1. SnGa₂Co₂ [P3̄m1]: HSE12 min. optical phonon freq. at Γ (imag. as negative) 123.7 cm^-1